DFT results

surface-fluorinated monoclinic ZrO2(-111) (F areal density 18.0 nm⁻²), recoil ejection of O from the surface, kick 25° from the outward normal at a random open azimuth to the O atom, which has 3 O-Zr bonds to the surface and lies 1.89 Å below the highest atom, 1.33 nm² cell at 0 K / PBEsol on r2SCAN geometries (remark: not checked against measurements) / energy required to fully detach neutral O without re-optimisation of any atomic positions: 9.85 eV
rearranged form of amorphous SiO2 with free OH, then modified (added HF: 0.7 per nm²), recoil ejection of F from the surface, kick along the outward normal to the F atom, which has 1 F-Si bond to the surface and is outermost, 1.45 nm² cell at 0 K / r2SCAN meta-GGA (remark: not checked against measurements; a learned potential made the glass) / energy required to fully detach neutral F without re-optimisation of any atomic positions: 7.07 eV